Compound & Symmetry & Case & Theory & Remark & Electron affinity [eV] \\
\hline
hexagonal In2TeSe & P63mc, #186 & two-dimensional structure, 1L & PBEsol+D3 & doubtful & 3.97 \\
monoclinic Pb3MgI8 & P2/m, #10 & two-dimensional structure, 1L & PBEsol+D3 & - & 3.41 \\
CdI2-type hafnium(IV) selenide & - & two-dimensional structure, 1L & PBE+D3(BJ) & - & 4.95 \\
HfZrO4 & P21/m & (010) surface, 7.1 Å film & GGA-PBE & - & 2.23 \\
monoclinic Al3Ga2As5 & Cm, #8 & (11-20) facet, 8.0 Å slab & DFT-LDA & - & 4.19 \\
AlScN2 & - & (11-20) surface slab, approximately 8 Å thick, {110} in cubic notation, with gallium replacing the outermost aluminum & GGA-PBEsol & - & 3.25 \\
Bi2Sb4Se3Te6 & C2/m & sheet, 1 layer & r2SCAN+D4 & - & 4.23 \\
3R delafossite CuYO2 & - & (11-20) facet, 5.3 Å slab & revPBE & - & 1.64 \\
hexagonal VAlC2 & P63mc, #186 & (11-20) facet, 6.6 Å slab & GGA-PBEsol & - & 4.11 \\
α-quartz GeO2 & P3221 & (0001) surface, 9.6 Å film & GGA-PBE & - & 4.78 \\
monoclinic Si2CGe & Cm, #8 & (010) facet, 6.9 Å slab & GGA-PBEsol & - & 4.41 \\
BAlN2 & Pmn21 & (100) surface, 12.7 Å film & r2SCAN+rVV10 & - & 2.01 \\
monoclinic ZrHf2S6 & C2/m, #12 & two-dimensional structure, 2 layers thick & HSE06@PBE & - & 4.87 \\
GaAlN2 & R3m & (11-20) surface, 9.4 Å film & GGA-PBEsol & - & 3.70 \\
HfNCl & Pmmn & sheet, 2 layers & PBE+D3(BJ) & - & 4.00 \\
rhombohedral Al2PAs & R3m, #160 & (11-20) facet, 17.9 Å slab & MS2 & - & 4.39 \\